Simulation summary

When Sn₂BeMgAs₄(110) (I-4, #82) is calculated with band alignment in G0W0 (on r2SCAN's bands) (remark: from the mean of two faces 0.4 eV apart; about 0.3 eV less on a face of like energy), the ionisation energy by G0W0 is 5.83 eV and the electron affinity by G0W0 at the most stable face is 4.41 eV.
We ran band alignment in G0W0 (on r2SCAN's bands) on GaZnIO₆(10-10) (P321, #150) (remark: about 1.3 eV less on a face of like energy; a learned potential puts a cut that couldn't be used 0.24 J/m² lower) and found that its ionisation energy by G0W0 is 10.35 eV and its electron affinity by G0W0 at the most stable face is 6.87 eV.
We ran band alignment in G0W0 (on r2SCAN's bands) on CsSi₃BP₄(001) (C2/m, #12) and found that its ionisation energy by G0W0 is 2.33 eV and its electron affinity by G0W0 at the most stable face is -0.04 eV.
When PbGeTeO₆(0001) (P312, #149) is calculated with band alignment in G0W0 (on r2SCAN's bands), the ionisation energy by G0W0 is 6.67 eV and the electron affinity by G0W0 at the most stable face is 2.39 eV.